First-principles data

Crystal & Space group & Case & Method & Remark & Result \\
\hline
TiN & Fm-3m & free-standing 3.06 nm thick (111) film, 25 atomic layers, both faces Ti-terminated & PBEsol on rescaled r2SCAN geometries & - & highest atom-resolved magnetic moment 0.40 Bohr magnetons; minimum atomic magnetic moment m$_{min}$ (negative when opposite to the largest moment) -0.06 Bohr magnetons; signed sum of atomic magnetic moments in the 25-atom cell 0.66 Bohr magnetons \\
amorphous MoO$_3$ surface bearing 4.1 OH groups per square nanometer, a model of the native oxide on Mo metal & - & reaction O-H* + Mo(NtBu)2(NMe2)2 → O-Mo(NtBu)2(NMe2)* + HNMe2 (Mo(NtBu)2(NMe2)2 = bis(tert-butylimido)bis(dimethylamido)molybdenum), 1.46 nm² cell & rev-vdW-DF2//r2SCAN+rVV10 & not checked against measurements; one patch of a glass that a learned potential made & energy change of reaction from isolated reactants to adsorbed products -1.95 eV; overall reaction energy, separated reactants to separated products -1.23 eV; energy required to desorb the gaseous product 0.72 eV \\
amorphous Si$_3$N$_4$ with surface densities of 4.3 NH$_2$ and 4.3 NH per nm² & - & reaction Mo(C6H6)2 → Mo(C6H6)* + C6H6, 1.16 nm² cell & r2SCAN+rVV10 & this method missed its lab check on barriers; a lower path may exist; a structure isn't fully relaxed; its edge-sharing tetrahedra may be unusually reactive; one patch of a glass that a learned potential made; the saddle may be that of another motion; the slab has a lower form & apparent activation energy relative to the separated reactants 1.26 eV \\
hydroxylated monoclinic HfO2(-111), with 2.3 terminal OH and 2.3 bridging OH per nm² & - & band of the skeletal bend at Hf bonded to F and six O (mixed with the Hf-O stretch of OH bonded to two Hf; skeletal bend at OH bonded to two Hf; the 4th highest in wavenumber of 4 such; one mode per cell) at the reacting site after the step O-H* + WF6 → O-WF5* + HF, 1.3 nm² cell & r2SCAN+rVV10 & not checked against measurements; the product may have lower forms; less sure, as it couples to atoms that were held & I$_{IR}$ per cell (E ⊥ surface) 0.1 km/mol \\
Sc-substituted wurtzite AlN (33.3% cation-site substitution) & - & (0001) film at -1% biaxial strain, one quasi-random Al32Sc16N48 cell, single domain & r2SCAN & not checked against measurements & elastic modulus C11 322 GPa; elastic modulus C12 154 GPa; elastic modulus C13 134 GPa; elastic modulus C33 240 GPa; elastic modulus C44 95 GPa \\
Hf-site Mn in free-standing 1T-HfS$_2$ single layer & - & - & rev-vdW-DF2 & a lower bound, as the guest's own compounds aren't counted; not checked against measurements & formation energy E$_f$ of the neutral defect in the Hf-rich limit, relative to alpha-Mn 3.65 eV; formation energy E$_f$ of the neutral defect in the S-rich limit, relative to alpha-Mn -1.07 eV \\
HfSiO4 & I41/amd & N on O's site next to interstitial H, charge +1, spin 1/2, about C1 symmetry, nucleus: O with 1 Si at 1.61 Å and 2 Hf at 2.18 to 2.26 Å, 2.54 Å from the atom with the most spin & PBEsol on HSE06 geometries & this charge is never the stable one & Fermi contact hyperfine coupling a$_{iso}$ of ¹⁷O -4.91 MHz; oxygen-17 anisotropic hyperfine constant b, defined by A∥ = a + 2b -8.71 MHz; eQV_zz/h at the ¹⁷O nucleus 3.21 MHz; net unpaired spin inside the atomic Voronoi polyhedron 0.052 electrons \\
clean ruthenium (0001) surface & - & reaction Ru(chd)(CO)3 → Ru(chd)(CO)2* + CO* (Ru(chd)(CO)3 = tricarbonyl(1,3-cyclohexadiene)ruthenium) at a full inhibitor layer of butanethiol (bound by BuSH → C4H9S* + ½ H2; 5.7 per nm²), 1.57 nm² cell & r2SCAN+rVV10 & not checked against measurements; a spectator ligand has slipped on or left its metal; the inhibitors move aside, over an unknown barrier & energy change of reaction from isolated reactants to adsorbed products 0.77 eV \\
HfO$_2$ (polar orthorhombic, No. 29) doped with In and Ta on 12.5% and 12.5% of the cation sites respectively & - & stress-free, one quasi-random Hf24In4Ta4O64 cell & r2SCAN+rVV10 & not checked against measurements & polycrystalline bulk modulus in the Hill approximation 210 GPa; polycrystalline shear modulus in the Hill approximation 112 GPa \\
a-InGaZnO (In:Ga:Zn = 1:1:2) & - & O atom (bonded to 1 Ga and 2 Zn; 2.01 Å from the defect) at interstitial H (charge -1; as a hydroxyl; nearest metals Zn at 2.4 Å, Zn at 2.4 Å, Zn at 2.5 Å, Ga at 2.8 Å and In at 3.0 Å) & r2SCAN & such values missed their lab check; a learned potential made the glass; it may ionize in a larger cell; metals trap two of the electrons, and in HSE06 such forms are almost never as stable as charge +1 & ¹⁷O quadrupolar coupling constant C_Q 4.25 MHz; asymmetry η$_Q$ of the quadrupole coupling tensor 0.59 \\
amorphous SiO2 with 4.1 OH per nm² & - & band of the rock of CH3 bonded to N (mixed with the antisymmetric deformation of CH3 bonded to N; the highest in wavenumber of 3 such; 2 modes per cell) at the reacting site before the step O-H* + O-Hf(C5H5)(NMe2)2* → (O)2Hf(C5H5)(NMe2)* + HNMe2 (earlier: HfCp(NMe2)3 binds at O-H and loses NMe2 as HNMe2), 1.5 nm² cell & r2SCAN+rVV10 & one small patch, and a learned potential made the glass & participation of the named motion in the band 65 % \\
Co(0001) with a terrace Cl coverage of 1.2 nm⁻² & - & etch step *Co + *Cl → CoCl(g) (the Co is an adatom, and takes Cl from the terrace), 0.84 nm² cell & r2SCAN+rVV10 & not checked against measurements; the open-shell product is less sure & reaction energy including product desorption 3.92 eV; ΔE$_{des}$ of the gaseous product 3.77 eV \\